Q: What does HSE06-D3//r2SCAN+rVV10 give for SiH2(NEt2)2 adsorbed on Si(100)-(2×1), with one Cl on each dimer atom (adsorbed as the whole molecule, 0.42 per square nanometre) (remark: not checked against measurements)?
A: The electronic adsorption energy ΔE_ads, exothermic negative is -0.56 eV.

Task: estimate the rev-vdW-DF2 result for cyclo[CCHCHCH(O)CHCH] adsorbed on Mo(110) (remark: this method missed its lab check).
Answer: ΔE_form with H2O, CH4 and H2 gases as the energy reference 4.66 eV